Simulation summary

Crystal & Symmetry & Functional & Result \\
\hline
Sc5As2P2 & Cmce & r²SCAN & resistivity times mean free path along worst axis 32.0 ×10⁻¹⁶ Ω m²; spin polarisation of current 14 % \\
Ti3AgC & Cmcm & r²SCAN & resistivity times mean free path along worst axis 27.8 ×10⁻¹⁶ Ω m² \\
Y3Al & Immm & r²SCAN & resistivity times mean free path along worst axis 25.1 ×10⁻¹⁶ Ω m² \\
BaYAg2 & P4/mmm & r²SCAN & resistivity times mean free path along worst axis 13.3 ×10⁻¹⁶ Ω m² \\
Y3Mg3Cu2Ag & P-62m & r²SCAN & resistivity times mean free path along worst axis 22.7 ×10⁻¹⁶ Ω m² \\
URhIn & P-62m & r²SCAN & resistivity times mean free path along worst axis 36.4 ×10⁻¹⁶ Ω m² \\
Ca2Zn5Si & Cmcm & r²SCAN & resistivity times mean free path along worst axis 22.6 ×10⁻¹⁶ Ω m² \\
VPdAu6 & P4/mmm & r²SCAN & resistivity times mean free path along worst axis 42.0 ×10⁻¹⁶ Ω m² \\
Cu3Zn2Al & Cmmm & r²SCAN & resistivity times mean free path along worst axis 10.0 ×10⁻¹⁶ Ω m² \\
Cu3Ag2In8 & Cmmm & r²SCAN & resistivity times mean free path along worst axis 13.5 ×10⁻¹⁶ Ω m² \\
NbWRh6 & P-6m2 & r²SCAN & resistivity times mean free path along worst axis 11.3 ×10⁻¹⁶ Ω m² \\
TiFeCo2Ir2Ga2 & P-4m2 & r²SCAN & resistivity times mean free path along worst axis 84.7 ×10⁻¹⁶ Ω m²; spin polarisation of current 100 % \\
TaNi8Rh6 & P-1 & r²SCAN & resistivity times mean free path along worst axis 15.1 ×10⁻¹⁶ Ω m²; spin polarisation of current -5 % \\
Mn4FeRh5 & P4/mmm & r²SCAN & resistivity times mean free path along worst axis 15.4 ×10⁻¹⁶ Ω m²; spin polarisation of current 44 % \\
Zr2FeIr3Si4 & P-4m2 & r²SCAN & resistivity times mean free path along worst axis 47.6 ×10⁻¹⁶ Ω m² \\
Y2RhPd3Ge4 & P-4m2 & r²SCAN & resistivity times mean free path along worst axis 17.7 ×10⁻¹⁶ Ω m² \\
SrCa & Pmma & r²SCAN & resistivity times mean free path along worst axis 110 ×10⁻¹⁶ Ω m²; spin polarisation of current 82 % \\
Y3ScMg6 & P21/m & r²SCAN & resistivity times mean free path along worst axis 29.9 ×10⁻¹⁶ Ω m²; spin polarisation of current 5 % \\
Au2PdAl & P4/mmm & r²SCAN & resistivity times mean free path along worst axis 10.8 ×10⁻¹⁶ Ω m² \\
LaPdAs & P63/mmc & r²SCAN & resistivity times mean free path along worst axis 426 ×10⁻¹⁶ Ω m² \\
La5RhS4 & I4/mmm & r2SCAN+rVV10 & resistivity times mean free path along worst axis 36.6 ×10⁻¹⁶ Ω m² \\
Nb3Co4B7 & Cmcm & r²SCAN & resistivity times mean free path along worst axis 29.4 ×10⁻¹⁶ Ω m²; spin polarisation of current 11 % \\
BaMgZn4Al2 & R-3m & r²SCAN & resistivity times mean free path along worst axis 32.9 ×10⁻¹⁶ Ω m² \\
Fe5Pt6Ga & Immm & r²SCAN & resistivity times mean free path along worst axis 18.3 ×10⁻¹⁶ Ω m²; spin polarisation of current 75 % \\
Ti2TaPt5 & Ibam & r²SCAN & resistivity times mean free path along worst axis 38.0 ×10⁻¹⁶ Ω m² \\
Ce2Ni3ZnSi4 & P-4m2 & r²SCAN & resistivity times mean free path along worst axis 34.2 ×10⁻¹⁶ Ω m² \\
Y3Zn3In2 & Cmcm & r²SCAN & resistivity times mean free path along worst axis 31.1 ×10⁻¹⁶ Ω m²; spin polarisation of current 6 % \\
Ca2ScPt4Si3 & P-4m2 & r²SCAN & resistivity times mean free path along worst axis 31.9 ×10⁻¹⁶ Ω m² \\
LaMg4Cu & Pmma & r²SCAN & resistivity times mean free path along worst axis 33.6 ×10⁻¹⁶ Ω m² \\
LaCoPN & P4/nmm & r²SCAN & resistivity times mean free path along worst axis 25.0 ×10⁻¹⁶ Ω m²; spin polarisation of current 24 % \\
Ta2RhTe6 & C2/m & r2SCAN+rVV10 & resistivity times mean free path along worst axis 69.9 ×10⁻¹⁶ Ω m² \\
HfRu2Zn & P4/mmm & r²SCAN & resistivity times mean free path along worst axis 9.30 ×10⁻¹⁶ Ω m² \\